Simulation summary

## La2PdSb2 (No. 186), neutral La vacancy (V_La) (site 1 of 2), calculated in a cell of 40 atoms
DFT-PBEsol results
average outward movement of the atoms coordinating the defect site: -0.160 Å